| crystal | symmetry | method | result |
|---|---|---|---|
| BiYO2Te | I4mm | SevenNet-l3i5 (machine-learned potential) | ΔHf -1.92 eV/atom |
| K2BrI | P4/mmm | HSE06@PBE | calculated bandgap energy 3.99 eV |